Calculated properties

| Compound | Space group | Case | Functional | Remark | Result |
|---|---|---|---|---|---|
| TaNb2CN2 | Immm | (001) surface, 9.5 Å film | rev-vdW-DF2 | doubtful: it includes the strain energy of another functional's geometry | surface energy 2.09 J/m2 |
| pyrite-type osmium diselenide | - | Bi_Se center, 1 in every 16 substituted | PBEsol | - | substitution energy 2.24 eV |
| Zr3N2 | R-3c, #167 | - | PBE | - | volume 14.5 Å³/atom |
| ZnHfF6 | Fm-3m, #225 | Cr_Zn center, 1 in every 4 substituted | PBE | - | lattice constant a 8.161 Å; mean distance from the doped site to its 6 nearest neighbours 2.072 Å; change in volume per atom 0.994 % |
| hexagonal tungsten mononitride | P-6m2, #187 | - | LDA | - | density of states within about 0.2 eV of the Fermi level 0.498 states/eV per atom; mean Fermi velocity 7.247 10⁵ m/s |
| vacancy-ordered double perovskite Cs2TeCl6 | Fm-3m | (111) surface, 18.1 Å film | r²SCAN | - | ionization energy 6.23 eV |
| MoSTe | R3m, #160 | - | PBE+D3(BJ) | - | mean electron effective mass 0.56 m_e |
| TaV2MoO6 | R3 | - | WC | doubtful | largest spin moment on one atom 1.781 μB |
| MnCoSi | Pnma | - | r2SCAN+rVV10 | - | net magnetic moment 1.23 μB/atom |
| Co2CuAl | C2/c, #15 | (001) surface plane, t_film = 8.3 Å | EAM (force field) | - | surface energy 1.53 J/m2 |
| MnFe2Ni3 | Pmmm, #47 | (110) surface plane, t_film = 8.1 Å | PBEsol | - | density of states within about 0.2 eV of the Fermi level 0.871 states/eV per atom; spin polarisation near the Fermi level -42.17 %; largest spin moment on one atom 3.440 μB |
| TiSnS4 | Imma | - | PET-OMat-S (machine-learned potential) | - | lowest optical phonon at the zone centre (negative if imaginary) -121.7 cm⁻¹ |
| ordered Hf0.6Zr0.4N | Immm, #71 | - | PBEsol | - | density of states within about 0.4 eV of the Fermi level 0.306 states/eV per atom |
| Zn2Cd3S4Te | I-4m2 | - | LDA | doubtful: it includes the strain energy of another functional's geometry | formation energy -0.65 eV/atom |
| LaFeSi | P4/nmm | neutral La interstitial, 24-atom cell | PBEsol | - | density of states within about 0.4 eV of the Fermi level 0.723 states/eV per atom |
| B2 AlPd | Pm-3m | - | PET-OMat-S (machine-learned potential) | - | volume 14.6 Å³/atom |
| Fe2CoMn | P4/mmm, #123 | (110) surface plane, t_film = 5.9 Å | r²SCAN | - | work function 4.78 eV |
| Pt4Pd4Te15S | P3m1, #156 | - | PBEsol | - | lattice constant a 8.024 Å; lattice constant c 10.21 Å |
| ordered Ta0.5Nb0.5C | P-6m2, #187 | biaxially strained by +1.5% in the (0001) plane | PBEsol | - | density of states within about 0.4 eV of the Fermi level 0.773 states/eV per atom |
| Na2AlInSi4O12 | C2, #5 | - | r²SCAN | - | mean electron effective mass 0.45 m_e |
| Ge2SiC | Pmn21, #31 | V_C^0 center, supercell size: 32 atoms, reference: pure elements | PET-OMat-S (machine-learned potential) | - | formation energy 1.56 eV |
| SnGeS2Se2 | Pm, #6 | 2D sheet, thickness of 3 layers | vdW-DF-cx | doubtful | ionization energy 5.60 eV |
| Si2CGe | R3m, #160 | N_C center (site 2 of 2), 1 in every 8 substituted | PBEsol | - | density of states within about 0.4 eV of the Fermi level 0.222 states/eV per atom |
| RhPt2 | P-3m1, #164 | biaxially strained by +1.5% in the (0001) plane ({111} in cubic notation) | PBE | - | lattice constant a 2.819 Å; lattice constant c 6.687 Å |
| Si5C4Ge | Cm | neutral Si vacancy (site 4 of 5), 30-atom cell | PBEsol | - | density of states within about 0.4 eV of the Fermi level 0.071 states/eV per atom |
| SrTe2 | Pa-3, #205 | (001) surface plane, t_film = 11.9 Å | PBE | - | electron affinity 3.43 eV |
| ZrHf2O6 | C222, #21 | - | PBE | - | volume 25.3 Å³/atom |
| tetragonal zirconium trialuminide | - | (100) surface plane, t_film = 4.0 Å | r²SCAN | doubtful | density of states within about 0.2 eV of the Fermi level 0.574 states/eV per atom |
| YSc3InN5 | Cm, #8 | - | PBEsol | - | lattice constant a 5.642 Å; lattice constant b 3.258 Å; lattice constant c 13.27 Å; density 5.620 g/cm³; mean distance to the nearest neighbour 2.276 Å; mean distance from In to its 6 nearest neighbours 2.319 Å |
| Sn2WMoS8 | Pmm2 | Sb substituting for Sn (site 1 of 2), 1 in 4 | optB88-vdW | - | density of states within about 0.4 eV of the Fermi level 0.350 states/eV per atom |
| Ru3MnO8 | C2/m, #12 | H_i^0 center, supercell size: 24 atoms, reference: pure elements | BLYP | doubtful: it includes the strain energy of another functional's geometry | formation energy -0.12 eV |
| orthorhombic potassium niobium oxide | - | V_Nb^0 center, supercell size: 30 atoms, reference: pure elements | SevenNet-l3i5 (machine-learned potential) | - | formation energy 12.12 eV |